First-principles data

| formula | space group | theory | remark | volume [Å³ per atom] |
|---|---|---|---|---|
| Ga2 Ge1 Te4 | C2/m, #12 | HSE06 | doubtful: this method may have relaxed the cell to another structure than the given one | 31.5 |